Computed values

BiLuS3 (No. 161) by HSE → theoretical bandgap energy 2.59 eV